ZnSb$_{2}$ (No. 122)
functional: r2SCAN+rVV10
volume: 32.5 Å³/atom

trigonal UNa2F6 (P-3, no. 147)
functional: r2SCAN+U
bulk modulus: 63 GPa

hafnium ditelluride (HfTe$_{2}$) (No. 166)
functional: r2SCAN+D4
formation energy: -0.98 eV/atom

BaN$_{4}$ (No. 139)
functional: PBEsol
computed band gap: 0.00 eV

Hf$_{27}$N$_{26}$ (No. 225)
functional: r2SCAN
width of the hyperbolic range of photon energy: 0.00 eV
chroma C*: 9
lightness L*: 92
redness a*: -2
yellowness b*: 9
least plasma energy over polarisations: 4.20 eV

InGa$_{2}$Se$_{4}$ (No. 9)
functional: r2SCAN+rVV10
computed least direct gap: 2.02 eV

Cs$_{2}$Au$_{3}$ (No. 71)
functional: r2SCAN+rVV10, from the Fermi surface
mean plasma frequency: 3.72 eV

zirconium oxysulfide (ZrOS) (No. 62)
functional: HSE06
net magnetic moment: 0.00 μB/atom

SrW2O6 (C2/m)
functional: r2SCAN+U
remark: the magnetic order is undecided
net magnetic moment: 0.22 μB/atom

LaGaN$_{2}$ (No. 19)
functional: r2SCAN
shear modulus: 55 GPa
Young's modulus: 145 GPa

ScTiFeCo (No. 216)
functional: r2SCAN
density: 6.14 g/cm³
energy above competing phases: 115 meV/atom
cohesive energy: 4.69 eV/atom
states at Fermi level: 0.27 per eV per atom

Lu$_{2}$GeO$_{5}$ (No. 58)
functional: r2SCANh
electronic permittivity: 2.98
lowest optical vibration at Γ: 70 cm⁻¹
highest vibration at Γ, with the longitudinal shift: 874 cm⁻¹